cubic SrTiO3 (Pm-3m) doped with Mo on 12.5% of the Ti sites (2.1×10²¹ cm⁻³) (periodic array of neutral dopants, at the undoped r2SCAN lattice, no spin-orbit coupling) was studied in HSE06 on r2SCAN geometries (remark: not checked against measurements; its carriers are neither clearly free nor bound), where its energy shift of the top of the valence band on doping, with the cores of the host atoms lined up equals -0.088 eV, its spectral weight retained by the valence band edge equals 100 % and its Mo character of the VBM equals 0.0 %.
H-terminated 4H-SiC(000-1) (one H per top C) with 12.2 H per nm² replaced by F (0.98 nm² cell) was studied in HSE06//r2SCAN+rVV10 (remark: a rebuilt layer, which a real surface needn't reach; on the hexagonally stacked one of this polytype's two terraces; r2SCAN+rVV10 missed its lab check on level shifts), where its vacuum level offset between the modified and unmodified surfaces (modified minus unmodified), referenced to the bulk-like region of the slab equals 4.55 eV.
breakdown of Mo(CO)2* into Mo(CO)* and CO* on an Mo(110) surface carrying a preadsorbed C layer of 11.6 atoms per nm² (1.12 nm² cell) was studied in harmonic transition-state theory on r2SCAN+rVV10//rev-vdW-DF2 (remark: the same calculation in rev-vdW-DF2 missed its lab check on clean surfaces' barriers; the surface itself rearranges; the layer rearranges into a lower form than its reference; the layer has a lower arrangement that the search missed; counts from the reactant's rearranged layer; the search may have missed a lower arrangement of the layer; may include a further rebuilding of the surface), where its log10 of the rate constant of the forward reaction in s⁻¹ at 200 °C equals -2.6, its log10 of the rate constant of the forward reaction in s⁻¹ at 300 °C equals 0.1, its log10 of the rate constant of the forward reaction in s⁻¹ at 400 °C equals 2.1 and its lg(k_rev/s⁻¹) at 300 °C, site-normalised, unit coverages equals 2.6.
Zn on Si's site near the interface of amorphous SiO2 on amorphous InGaZnO4 (1.0 Å into the amorphous SiO2 from interface 1, at a site bonded to 4 O) was studied in DFT (r2SCAN) (remark: one site in one model; not converged with the cell's size; the same calculation in HSE06 missed its lab check), where its effective correlation energy U_eff at charge state -1 equals 0.32 eV.
the reaction Co(tmeda)Cl* → CoCl* + tmeda* on Co(0001) (tmeda: tetramethylethylenediamine) was studied in RPBE//rev-vdW-DF2 (remark: this method puts whole depositions too far uphill; a pose with a barely broken bond is lower), where its energy of reaction with all species adsorbed separately equals 0.48 eV.
Within DD-RSH-CAM, a Zr atom occupying a Mg lattice site (Zr_Mg) in tetragonal ordered Mg0.5Zn0.5Se [P-4m2] (an ordered alloy) is found to have a minimum Zr–Se interatomic distance in charge state +2 of 2.54 Å, a Δr(Zr) from the lattice site, q = +2 of 0.01 Å, a minimum Zr–Se interatomic distance in charge state 0 of 2.66 Å and a Δr(Zr) from the lattice site, q = 0 of 0.02 Å.
an As dangling bond (backed by one As, one Ga and one In) near the interface of Al2O3 on As-terminated In0.5Ga0.5As(001) (1.4 Å into the In0.5Ga0.5As from interface 2, the lower As-terminated (001) face of In0.5Ga0.5As against Al2O3, total charge 0, reaction: among the atoms of As-H + HF, a step that breaks As-H, As-H and Al-F and forms As-F and H-H) was studied in DFT (r2SCAN) (remark: one path at one site in one model; the end is hardly a minimum; not checked against measurements), where its energy of the final state relative to the initial state equals 2.16 eV.
Within r2SCAN ΔSCF on r2SCAN+rVV10 geometries, a C atom (bonded to 3 H and O) of intact adsorbed MeOH on hydroxylated monoclinic HfO2(001), with 7.6 bridging OH per nm² (coverage 0.95 per nm²) (remark: not checked against measurements) is found to have a C 1s BE shift referenced to C with 3 H and one O as bonded neighbours in methanol vapour of -0.35 eV, an initial-state part of the C 1s shift (relative to C bonded to 3 H and O in gaseous MeOH) of 1.01 eV and a final-state (screening) part of the C 1s shift (relative to C bonded to 3 H and O in gaseous MeOH) of -1.36 eV.
Within r2SCAN+rVV10//rev-vdW-DF2, solid Fe(C6H6NO2)3 (C6H6NO2 has SMILES CC(=O)C(C#N)=C(C)[O-]) (molecular crystal, space group P21/c, 8 formula units per primitive cell) (remark: the same calculation in rev-vdW-DF2 missed its lab check on differences between like compounds) is found to have an energy of sublimation in the static-lattice approximation of 191.6 kJ mol⁻¹ and an enthalpy of sublimation at 298 K, estimated as the static sublimation energy minus 2RT of 186.6 kJ mol⁻¹.
Within HISS, an As vacancy in the interfacial region of pseudomorphic In0.5Al0.5As on In0.5Ga0.5As(001) (2.2 Å into the In0.5Al0.5As from interface 1, at a site bonded to 2 Al + 2 In) (remark: one site in one model; includes a wider rearrangement of the stack; the same calculation in HSE06 missed its lab check) is found to have an effective correlation energy U_eff at charge state -1 of 0.46 eV.
Within TASK, an Al vacancy near the interface of pseudomorphic Al0.5Ga0.5N on GaN(0001) (6.0 Å into the Al0.5Ga0.5N from interface 2, the N face, (000-1), of GaN against Al0.5Ga0.5N, at a site bonded to 4 N) (remark: one site in one model; one charge is only metastable; a broken-symmetry spin state; the same calculation in HSE06 missed its lab check) is found to have a defect transition level (+1/0) above EV of GaN of -0.18 eV.
Within DFT (r2SCAN), ZrO2:In (Pca2₁, 6.25% cation-site substitution, 1.56% of O sites vacant for charge balance) ((111) film at +2% biaxial strain, one quasi-random Zr30In2O63 cell, uniform polarization reversal through the tetragonal structure) (remark: not checked against measurements; probably an upper bound) is found to have a ferroelectric switching barrier of 19.8 meV per formula unit.
Within RPBE ΔSCF on r2SCAN+rVV10 geometries, a surface Cu atom (bonded to H and 9 Cu; level with the adsorbate-free surface's top heavy atom; one of 3 alike) beside reacted SbH3 (split into H2Sb (on Cu) and H (on Cu)) on bare (111)-oriented copper surface (coverage 1.14 per nm²) (remark: its lab check passed, but had no case like this; other products may be lower) is found to have a Cu 2p3/2 core-level binding energy relative to EF (calibrated against one experimental peak) of 932.70 eV and a binding energy offset of the copper 2p3/2 photoemission peak from the substrate's own peak of -0.11 eV.
Within HISS, the vacancy-N pair (V_In–N_O) in bixbyite indium(III) oxide [Ia-3] (on the In site with 6 O neighbours at a mean 2.19 Å, net spin 0 μB at charge +2 and 1 μB at charge +1) (remark: it has rearranged away from the named sites; one charge is never the lowest (negative U); such values missed their lab check) is found to have a relaxation energy in charge state +2, from the equilibrium geometry of charge state +1 of 1.68 eV, a Huang–Rhys S of the final charge state +2 after a vertical transition at the geometry of charge state +1 of 44, an accepting-mode phonon energy ħΩ for charge state +2, along the +2/+1 configuration coordinate of 35 meV and an accepting-mode phonon energy ħΩ for charge state +1, along the +2/+1 configuration coordinate of 39 meV.
Within BEEF-vdW on rescaled rev-vdW-DF2 geometries, Rh in place of one Si atom 0.3 Å below the Ni/Si-terminated NiSi(111) surface (axes b < a < c, Rh relaxes off the site) (remark: the same calculation in rev-vdW-DF2 missed its lab check on pure metals; a host atom moved far off its site) is found to have a substitution energy of Rh for Si relative to bulk Rh and bulk Si of 0.48 eV and an energy of the impurity at this site relative to the same kind of site 4.9 Å deep (negative means more stable here) of -0.95 eV.
The band of the umbrella of CH3 bonded to C (one mode per cell) at the reacting site after the step O-H* + O-Si(nPr)Cl2* → (O)2Si(nPr)Cl* + HCl (earlier: Si(nPr)Cl3 binds at O-H and loses Cl as HCl) on amorphous SiO2 with 4.1 OH/nm² (1.5 nm² cell) was studied in DFT (PBEsol) (remark: not checked against measurements; one small patch, and a learned potential made the glass; the product may have lower forms), where its out-of-plane IR intensity per cell equals 2.8 km/mol.
Within binary-encounter-Bethe (BEB) theory on G0W0 levels//ωB97X-D3(BJ), gaseous InMe3(CO) (name: carbonyltrimethylindium) (remark: not checked against measurements) is found to have an electron-impact total ionization cross section (TICS) at 10 eV of 0.309 Å², an electron-impact total ionization cross section (TICS) at 12 eV of 0.983 Å², an electron-impact total ionization cross section (TICS) at 15 eV of 2.75 Å², an electron-impact total ionization cross section (TICS) at 20 eV of 6.46 Å², an electron-impact total ionization cross section (TICS) at 30 eV of 12.0 Å² and an electron-impact total ionization cross section (TICS) at 50 eV of 16.6 Å².
An O atom (bonded to 4 Zn; 3.38 Å from the defect) at an O vacancy (charge 0; the missing O was bonded to 4 Zn; nearest metals Zn at 1.5 Å, Zn at 1.6 Å, Zn at 1.9 Å, Zn at 2.2 Å and Zn at 3.1 Å) in a-Ga-Zn-O (cation ratio Ga:Zn = 1:2) was studied in HSE06 on r2SCAN geometries (remark: such values missed their lab check; a learned potential made the glass), where its NQCC C_Q for ¹⁷O equals -2.81 MHz.
Within r2SCAN+rVV10//rev-vdW-DF2, the reaction C2H5* → CH3CH* + H* on Si-terminated HfSi(210) (axes b < c < a) (remark: the same calculation in rev-vdW-DF2 missed its lab check) is found to have an activation energy (Ea) relative to the adsorbed reactant state of 0.69 eV.
Within r2SCAN+rVV10, wurtzite ZnO with Cd on 8.33% of the cation sites ((0001) film at 0% biaxial strain, one quasi-random Zn44Cd4O48 cell, uniform polarization reversal through the layered hexagonal structure) is found to have an average anion displacement relative to the cations of 1.252 Å and an effective anion charge averaged over the switching path of -2.00 e.
interstitial O in amorphous InGaZnO4 (cooled at 270 K/ps) (at a site where it rests at charge 0 as a peroxide ion, with O bonded to Zn at 2.00 Å, In at 2.09 Å, and O bonded to In at 2.12 Å, Zn at 2.27 Å, Zn at 2.32 Å) was studied in DFT (r2SCAN) (remark: a learned potential made the glass; not checked against measurements, and a related check on crystals missed; a single hole may be bound too weakly; one site in one model; includes a lasting rearrangement of the glass; the holes would rather be in the valence band), where its effective correlation energy U equals 0.90 eV.
Within DFT (r2SCAN), an O atom (bonded to 1 In and 2 Ga; 2.80 Å from the defect) at an O vacancy (charge 0; the missing O was bonded to 2 In and 1 Ga; nearest metals Ga at 1.5 Å, In at 1.8 Å, In at 2.3 Å, Ga at 3.4 Å and Ga at 3.4 Å) in a-In-Ga-O (cation ratio In:Ga = 1:2) (remark: not checked against measurements; a learned potential made the glass; with the core hole its sign may differ) is found to have an initial-state O 1s core-level binding energy shift relative to the O average in the defect-free film of 0.41 eV and a defect-induced initial-state shift in the O 1s binding energy of the same atom of 0.06 eV.
Within LC-ωPBE-D3(BJ)/SMD//B3LYP-D4, the aqueous cleavage of the B-O bond of B(OH)F-OSi(OH)3 (a cluster model of borosilicate glass) by F⁻ with NH4⁺ (3 further explicit waters, etchant at 1 mol/L, its parts already together, associative path) (remark: this method missed its lab check; no saddle was found, so a constrained structure stands in for it) is found to have a Gibbs free energy change from the isolated reactants to transition state 3 (boron–oxygen bond scission) at 25 °C of 56.8 kJ mol⁻¹.
The Mg-As pair (Mg_C–As_C) in cubic diamond (carbon) (charge 0, spin 1/2, about C3v symmetry, nucleus: C with 4 C at 1.53 to 1.54 Å, 6.1 Å from the atom with the most spin, mean of 3 alike) was studied in r2SCAN on HSE06 geometries, where its site spin magnetisation (Voronoi-cell integration) equals 0.006 electrons.